DFT results

beta-mercury sulfide, Ag substituting for Hg (Ag_Hg)
functional: r²SCAN+rVV10 with HSE06 band edges
acceptor level (0/−) above Ev: 0.11 eV
acceptor level (0/−) below Ec: 0.28 eV

beta-Li3TaO4 in C2/c, Li and Ta on each other's sites, charge: 0
functional: r²SCAN
energy required to interchange two atoms on nearby lattice sites: 1.70 eV

quartz (silica) in P3_221, #154, defect pair of F substituting for O and F substituting for O (F_O–F_O)
functional: PBE0
binding energy Eb (positive means attraction) for F_O (q = +1) + F_O (q = +1) ⇌ (F_O–F_O) (q = +2): -0.59 eV
binding energy Eb (positive means attraction) for F_O (q = -1) + F_O (q = +1) ⇌ (F_O–F_O) (q = 0): 3.02 eV
binding energy Eb (positive means attraction) for F_O (q = -1) + F_O (q = -1) ⇌ (F_O–F_O) (q = -2): -0.82 eV

Zr(PO4)F in C2/c, Nb on Zr's site
functional: HSE06
donor level (+/0) above Ev: 3.29 eV
donor level (+/0) below Ec: 2.84 eV
acceptor level (0/−) above Ev: 4.67 eV
acceptor level (0/−) below Ec: 1.47 eV